{"compound": "amorphous Al2O3 with 7.2 OH per nm²", "system": "reaction Mo(CO)6 → Mo(CO)5* + CO at a full inhibitor layer of benzenethiol (bound by PhSH + OH* → C6H5S* + H2O; 2.7 per nm²), less one molecule per cell,, 1.11 nm² cell", "method": "r2SCAN+rVV10", "remark": "one patch of a glass that a learned potential made; the slab has a lower form", "qB(reacting O, TS) from Bader charge analysis [e]": -1.43, "qB(reacting Mo, TS) from Bader charge analysis [e]": 1.45, "qB(reacting C, TS) from Bader charge analysis [e]": 1.12}
{"compound": "gaseous Rh(hfac)(CO)", "system": "name: carbonyl(hexafluoroacetylacetonato)rhodium", "method": "binary-encounter-Bethe (BEB) theory on Hartree-Fock orbitals with an ωB97M-V threshold", "remark": "not checked against measurements; Hartree-Fock's electronic state may differ from DFT's", "electron-impact TICS at 10 eV [Å²]": 0.350, "electron-impact TICS at 12 eV [Å²]": 0.922, "electron-impact TICS at 15 eV [Å²]": 2.13, "electron-impact TICS at 20 eV [Å²]": 4.73, "electron-impact TICS at 30 eV [Å²]": 11.3, "electron-impact TICS at 50 eV [Å²]": 18.7}
{"compound": "am-InGaZnO4", "system": "O atom (bonded to 3 In and 1 Ga at 1.90 to 2.37 Å), quenched sample no. 3, free of defects", "method": "r2SCAN with semicore states", "remark": "such values missed their lab check; a learned potential made the glass; the sign means little, as η is near 1", "oxygen-17 quadrupolar coupling C_Q [MHz]": 2.64}
{"compound": "monoclinic zirconium oxide", "system": "vacancy–vacancy complex (V_O–V_Zr), charge -3, spin 1/2, on the O site with 3 Zr at a mean 2.09 Å, about C1 symmetry, nucleus: Zr with 6 O at 2.05 to 2.27 Å, 3.43 Å from the atom with the most spin", "method": "hybrid DFT (HSE06)", "remark": "hardly checked against measurements for such a metal; much of the isotropic part may be the PAW potential's error; the isotropic part is numerically unsure by about 3 MHz; the orbital term is left out, and may be large; the isotropic part lacks core polarization", "a_iso(⁹¹Zr) [MHz]": -56.7}